Computed values

[DFT (r2SCAN)] CaMgCu (#62): width of the central 80% of the occupied Cu d states = 0.42 eV